compound	symmetry	case	method	remark	result
cubic ordered Si0.5Ge0.5	F-43m	Ge knock-on, 51.4 eV PKA bonded to 4 Si, 144-atom supercell, 0 K, recoil along [-0.08 -1 -0.75], 33° from the direction to a bonded neighbor, impact parameter 0.6 Å relative to the Ge atom 3.9 Å ahead, single trajectory	r²SCAN molecular dynamics	the atoms were still rearranging at a trajectory's end	final N_vac(Ge) 1; final N_vac(Si) 0.00; total number of atoms left in interstitial, off-lattice or antisite positions 7; number of atoms relocated to another lattice site of their own species 1; distance between the initial and final positions of the primary knock-on atom (PKA) 0.1 Å
cubic Ge (germanium)	Fd-3m	Ge knock-on, E_PKA = 32.6 eV, single run, coordination 4 Ge, 144-atom box, 0 K, recoil angle ≈3° to [110] and 37° to a PKA-to-neighbor bond vector, impact parameter b = 0.2 Å for Ge 4.0 Å ahead	r²SCAN molecular dynamics	-	final N_vac(Ge) 1; total number of atoms left in interstitial, off-lattice or antisite positions 1; number of atoms relocated to another lattice site of their own species 1; distance between the initial and final positions of the primary knock-on atom (PKA) 7.3 Å